Computed values

We ran DFT-r2SCAN on orthorhombic La6In5Al [Immm] and found that its plasma frequency is 2.83 eV, its rms Fermi velocity is 4.84 ×10⁵ m/s, its resistivity times mean free path is 35.6 ×10⁻¹⁶ Ω m², its lowest plasma frequency is 2.71 eV, its highest plasma frequency is 2.97 eV and its resistivity times mean free path along best axis is 34.5 ×10⁻¹⁶ Ω m².